Calculated properties

crystal, space group, method, result
C8H14N4NiO8, "C2/c, monoclinic", r2SCAN+rVV10, minimum O–H interatomic distance 0.98 Å; minimum N–H interatomic distance 1.03 Å; minimum C–H interatomic distance 1.08 Å; minimum C–O interatomic distance 1.26 Å; minimum C–N interatomic distance 1.31 Å; minimum Ni–O interatomic distance 2.06 Å
RbNaIrBr6, "P312, trigonal", r2SCAN+rVV10, minimum Ir–Br interatomic distance 2.48 Å; minimum Na–Br interatomic distance 2.90 Å; minimum Rb–Br interatomic distance 3.35 Å
Tl3ZrF7, "R3m, rhombohedral", r²SCAN, minimum Zr–F interatomic distance 2.05 Å; minimum Tl–F interatomic distance 2.70 Å
NaAgAu2Br6, "P1, triclinic", r2SCAN+rVV10, minimum Au–Br interatomic distance 2.47 Å; minimum Ag–Br interatomic distance 2.62 Å; minimum Na–Br interatomic distance 2.82 Å
V2Ir9Cu, "P4/mmm, tetragonal", r²SCAN, minimum V–Ir interatomic distance 2.60 Å; smallest iridium–iridium separation d_min 2.67 Å; minimum Ir–Cu interatomic distance 2.69 Å
TmMn6Ga2Sn4, P6/mmm, r²SCAN, minimum Mn–Ga interatomic distance 2.60 Å; minimum Mn–Sn interatomic distance 2.85 Å; smallest tin–tin separation d_min 2.91 Å; minimum Tm–Sn interatomic distance 2.97 Å
NiScInTe3, "Cmcm, orthorhombic", r2SCAN+rVV10, minimum Ni–Te interatomic distance 2.52 Å; minimum Sc–Te interatomic distance 2.90 Å; minimum In–Te interatomic distance 3.19 Å
NaMn2Cl6, C2/m, r2SCAN+U, minimum Mn–Cl interatomic distance 2.38 Å; minimum Na–Cl interatomic distance 2.83 Å
SrPtRhO6, P312, r²SCAN, minimum Rh–O interatomic distance 1.95 Å; minimum Pt–O interatomic distance 1.98 Å; minimum Sr–O interatomic distance 2.51 Å
LaIrSbO6, "P312, trigonal", r²SCAN, minimum Sb–O interatomic distance 2.00 Å; minimum Ir–O interatomic distance 2.01 Å; minimum La–O interatomic distance 2.45 Å
Ba2BiAlO6, "R-3m, rhombohedral", r²SCAN, minimum Al–O interatomic distance 1.94 Å; minimum Bi–O interatomic distance 2.06 Å; minimum Ba–O interatomic distance 2.87 Å
Na2Rh2GeSe6, "C2/m, monoclinic", r²SCAN, minimum Rh–Se interatomic distance 2.49 Å; minimum Ge–Se interatomic distance 2.55 Å; minimum Na–Se interatomic distance 2.99 Å
CaCuAuGa2, "I-4m2, tetragonal", r²SCAN, smallest gallium–gallium separation d_min 2.51 Å; minimum Au–Ga interatomic distance 2.52 Å; minimum Cu–Ga interatomic distance 2.52 Å; minimum Ca–Ga interatomic distance 3.28 Å
LiRuAs, "P4/nmm, tetragonal", r²SCAN, minimum Ru–As interatomic distance 2.44 Å; minimum Li–As interatomic distance 2.67 Å
BaLaCuTe3, "Pnma, orthorhombic", r2SCAN+rVV10, minimum Cu–Te interatomic distance 2.64 Å; minimum La–Te interatomic distance 3.15 Å; minimum Ba–Te interatomic distance 3.49 Å
TiNbGe, P-62m, r²SCAN, minimum Ti–Ge interatomic distance 2.52 Å; minimum Nb–Ge interatomic distance 2.75 Å
Mo3Ru, Pm-3n, r²SCAN, smallest molybdenum–molybdenum separation d_min 2.48 Å; minimum Mo–Ru interatomic distance 2.77 Å
Mg4Pt2GaGe, "P-6m2, hexagonal", r²SCAN, minimum Pt–Ga interatomic distance 2.52 Å; minimum Pt–Ge interatomic distance 2.52 Å; smallest magnesium–magnesium separation d_min 2.80 Å; minimum Mg–Pt interatomic distance 2.82 Å
C12H9ClN2O2Ru, "P-1, triclinic", r2SCAN+rVV10, minimum H–C interatomic distance 1.08 Å; minimum C–O interatomic distance 1.15 Å; minimum N–C interatomic distance 1.34 Å; minimum H–Ru interatomic distance 1.59 Å; minimum Ru–Cl interatomic distance 2.54 Å
TlAg6O8(NO3), "Fmm2, orthorhombic", r²SCAN, minimum N–O interatomic distance 1.25 Å; minimum Ag–O interatomic distance 2.06 Å; minimum Tl–O interatomic distance 2.42 Å
Fr2NbOF5, "I4mm, tetragonal", r²SCAN, minimum Nb–O interatomic distance 1.76 Å; minimum Nb–F interatomic distance 1.96 Å; minimum Fr–F interatomic distance 3.26 Å
V2Mn3, "I4/mmm, tetragonal", r²SCAN, minimum V–Mn interatomic distance 2.57 Å
Hf2ZrPd4As4, "Pm, monoclinic", r²SCAN, minimum Pd–As interatomic distance 2.48 Å; minimum Hf–As interatomic distance 2.63 Å; minimum Zr–As interatomic distance 2.75 Å
C12H14O5S, "P-1, triclinic", r2SCAN+rVV10, minimum C–H interatomic distance 1.09 Å; minimum C–O interatomic distance 1.22 Å; minimum O–S interatomic distance 1.44 Å; smallest carbon–carbon separation d_min 1.47 Å
K2CaYbBi2, "P-4m2, tetragonal", r2SCAN+rVV10, minimum Ca–Bi interatomic distance 3.19 Å; minimum Yb–Bi interatomic distance 3.19 Å; minimum K–Bi interatomic distance 3.57 Å
BaCuNpS4, "P2_1/m, monoclinic", r²SCAN, minimum Cu–S interatomic distance 2.25 Å; minimum Np–S interatomic distance 2.70 Å; minimum Ba–S interatomic distance 3.10 Å
MgB4O7, "Cmcm, orthorhombic", r²SCAN, minimum B–O interatomic distance 1.43 Å; minimum Mg–O interatomic distance 2.03 Å
Mg5ZrAg4, "P4/mmm, tetragonal", r²SCAN, minimum Mg–Ag interatomic distance 2.85 Å; minimum Mg–Zr interatomic distance 3.20 Å
Cs3AgCa2Cl9, "P-3m1, trigonal", r2SCAN+rVV10, minimum Ag–Cl interatomic distance 2.58 Å; minimum Ca–Cl interatomic distance 2.67 Å; minimum Cs–Cl interatomic distance 3.70 Å
Ta3V2Ge3, P63/mcm, r²SCAN, smallest vanadium–vanadium separation d_min 2.53 Å; minimum V–Ge interatomic distance 2.60 Å; minimum Ta–Ge interatomic distance 2.63 Å
Y5TeSe5, "C2/m, monoclinic", r2SCAN+rVV10, minimum Y–Se interatomic distance 2.81 Å; minimum Y–Te interatomic distance 2.91 Å
Np5PS4, I4/m, r²SCAN, minimum Np–P interatomic distance 2.83 Å; minimum Np–S interatomic distance 2.84 Å